Task: estimate the LDA result for an iron-on-tin substitution in Sn$_{2}$TiO$_{4}$ (P4$_{2}$/mbc) (1/8 substitution).
Answer: total spin moment per cell 4 μ_B and highest spin moment of any atom 3.441 μ_B

Task: estimate the GGA-PBEsol result for a gallium-on-titanium substitution in Rb$_{2}$Cu$_{2}$TiS$_{4}$ (P4$_{2}$/mcm) (1/4 substitution) (remark: doubtful: the moment doesn't fit the electron count, so bands are partly filled on this k-mesh).
Answer: total spin moment per cell 0.848 μ_B and highest spin moment of any atom 0.082 μ_B

Q: What does r²SCAN give for a germanium-on-nitrogen substitution (site 2 of 3) in Ba$_{2}$VN$_{3}$ (Cmce) (1/12 substitution)?
A: The total spin moment per cell is 1 μ_B and the highest spin moment of any atom is 0.263 μ_B.

Task: estimate the HSE12 result for an indium-on-lead substitution in Tl$_{2}$Pb$_{2}$Se$_{3}$ (P$\bar{1}$) (1/8 substitution) (remark: doubtful).
Answer: total spin moment per cell 1 μ_B

Task: estimate the r2SCAN-L result for a chromium-on-tantalum substitution in wolframite-type gallium tantalate (1/8 substitution).
Answer: total spin moment per cell 1 μ_B and highest spin moment of any atom 0.948 μ_B

Q: What does GGA-PBEsol give for N substituting for O (site 2 of 2) in Gd3YO6 (R-3) (4.17% N) (remark: doubtful)?
A: The total spin moment per cell is 83 μ_B and the highest spin moment of any atom is 6.847 μ_B.

Q: What does SOGGA11 give for a neutral Fe-on-La antisite in La2FeSnO6 (R-3) (40-atom cell) (remark: not the ground state)?
A: The total spin moment per cell is 21 μ_B and the highest spin moment of any atom is 3.711 μ_B.

Q: What does r2SCAN+rVV10 give for an aluminum-on-cobalt substitution (site 2 of 2) in cobalt pyroborate (P$\bar{1}$) (1/8 substitution)?
A: The total spin moment per cell is 20 μ_B and the highest spin moment of any atom is 2.634 μ_B.

Task: estimate the GGA-PBEsol result for a gallium-on-tin substitution (site 2 of 2) in Ca$_{9}$Sn$_{3}$O$_{2}$ (P$\bar{3}$m1) (1/6 substitution) (remark: doubtful: the moment doesn't fit the electron count, so bands are partly filled on this k-mesh).
Answer: total spin moment per cell 0.750 μ_B and highest spin moment of any atom 0.088 μ_B

Task: estimate the HISS result for a cobalt-on-palladium substitution (next to 7 In, 6 Pd and 1 Zn) in Pd$_{6}$ZnIn$_{5}$ (C2/m) (1/12 substitution) (remark: doubtful).
Answer: total spin moment per cell 1.962 μ_B

Task: estimate the r2SCAN+D3(BJ)-ATM result for P substituting for O in SrZnO2 (P3121) (1 in 18).
Answer: total spin moment per cell 1 μ_B and highest spin moment of any atom 0.373 μ_B

Q: What does r2SCAN+rVV10 give for a neutral vacant nickel site in MgNiO$_{3}$ (R$\bar{3}$) (supercell of 40 atoms)?
A: The total spin moment per cell is 4 μ_B and the highest spin moment of any atom is 0.691 μ_B.

Task: estimate the r2SCAN+D3(BJ) result for a neutral vacant antimony site in K$_{2}$NaSbO$_{4}$ (I$\bar{4}$) (supercell of 32 atoms).
Answer: total spin moment per cell 5 μ_B and highest spin moment of any atom 1.196 μ_B

Q: What does GGA-PBEsol give for a neutral vacant indium site (site 1 of 3) in In$_{3}$Ga$_{4}$AlN$_{8}$ (P3m1) (supercell of 48 atoms) (remark: doubtful: the moment doesn't fit the electron count, so bands are partly filled on this k-mesh)?
A: The total spin moment per cell is 2.483 μ_B and the highest spin moment of any atom is 0.574 μ_B.

Q: What does r²SCAN give for a neutral vacant boron site in Mn$_{3}$B$_{2}$ (P4/mbm) (supercell of 40 atoms) (remark: doubtful)?
A: The total spin moment per cell is 43.99 μ_B.

Q: What does LDA give for a neutral vacant potassium site in KBC$_{4}$N$_{4}$ (I4$_{1}$/a) (supercell of 40 atoms)?
A: The total spin moment per cell is 0.982 μ_B and the highest spin moment of any atom is 0.072 μ_B.

Task: estimate the r²SCAN result for a Pb atom occupying an In lattice site in Li2AgInCl6 (R3, #146) (1-in-4 replacement).
Answer: total spin moment per cell 1 μ_B and highest spin moment of any atom 0.114 μ_B

Q: What does GGA-PBEsol give for a neutral La vacancy in hexagonal LaBr3 (P63/m) (24-atom cell)?
A: The total spin moment per cell is 3 μ_B and the highest spin moment of any atom is 0.269 μ_B.

Task: estimate the rSCAN result for a neutral chromium-on-zinc antisite defect in Zn$_{2}$CrAl$_{3}$O$_{8}$ (R$\bar{3}$m) (supercell of 28 atoms).
Answer: total spin moment per cell 10 μ_B and highest spin moment of any atom 3.625 μ_B

Q: What does SOGGA11-X give for an arsenic-on-sulfur substitution (site 1 of 4) in CdHgSSe (Cm) (1/8 substitution) (remark: doubtful)?
A: The total spin moment per cell is 0.000 μ_B and the highest spin moment of any atom is 0.000 μ_B.

Task: estimate the r²SCAN result for a neutral interstitial lithium atom in MnB$_{2}$TiO$_{6}$ (R$\bar{3}$) (supercell of 40 atoms).
Answer: total spin moment per cell 21 μ_B and highest spin moment of any atom 4.386 μ_B

Task: estimate the HSE result for Ti substituting for Ca in Ca2RhIn3 (R-3m) (1 in 8) (remark: doubtful).
Answer: total spin moment per cell 1.753 μ_B

Task: estimate the LDA+U result for a copper-on-cadmium substitution in CdZnGeO$_{4}$ (Cmcm) (1/4 substitution).
Answer: total spin moment per cell 1 μ_B and highest spin moment of any atom 0.663 μ_B

Q: What does GGA-PBEsol give for a chlorine-on-oxygen substitution (next to 1 Nb) in ZrNbO$_{4}$F (P222$_{1}$) (1/16 substitution) (remark: doubtful)?
A: The total spin moment per cell is 0.192 μ_B and the highest spin moment of any atom is 0.040 μ_B.